Calculated properties

PBE0-D3(BJ)/SMD//B3LYP-D4 gives the aqueous cleavage of the Si-O bond of Si(OSiH3)2(O⁻)-OSiH3 (a cluster model of SiO2 in an alkali) by water (3 further explicit waters, in pure water, associative path) (remark: this method missed its lab check; the change with temperature is unreliable) a log10 of the Eyring rate per bond in s⁻¹ (80 °C, in pure water) of 1.0 and a log10 of the Eyring rate per bond in s⁻¹ (160 °C, in pure water) of 2.9.

LC-ωPBE-D3(BJ)/SMD//B3LYP-D4 gives the reaction of SiH(GeH3)(OH)–GeH3 (model compound for SiGe) with HF and the H3O⁺ ion that cleaves the Si–Ge linkage in water (3 further explicit waters, etchant at 1 mol/L, its parts already together, associative path) (remark: this method missed its lab check; the change with temperature is unreliable; ωB97M-V's barriers for Ge and SiGe are far above those from measured etch rates) a log10 of the Eyring rate per bond in s⁻¹ (80 °C, 1 mol/L of preassociated etchant) of -5.0.

PBE0-D3(BJ)/SMD//B3LYP-D4 predicts that HBr-mediated Mo–O bond scission in the MoO3 model cluster MoO2(OH)-OMoO2OH in water (3 further explicit waters, etchant at 1 mol/L, its parts already together, a path on which the metal first binds the new group) (remark: this method missed its lab check; the change with temperature is unreliable; the vibrations don't confirm a saddle; the metal has fewer neighbors than in many solids, so may react far more easily than its film; the metal may hold too few waters; ωB97M-V's barriers on metals are below measured ones; forms with a further bridge, which can be much lower, were left out) has a log10 of the Eyring rate per bond in s⁻¹ (80 °C, 1 mol/L of preassociated etchant) of 2.9.

DLPNO-CCSD(T)/CBS//B3LYP-D4 plus ωB97M-V/SMD solvation gives the aqueous oxidation of the Si-Si bond of SiH3-SiH3 (a cluster model of silicon) by H2O2 (2 further explicit waters, etchant at 1 mol/L, multistep oxidation) (remark: this method missed its lab check; the change with temperature is unreliable) a log10 of the Eyring rate per bond in s⁻¹ (80 °C, 1 mol/L of etchant) of -7.2.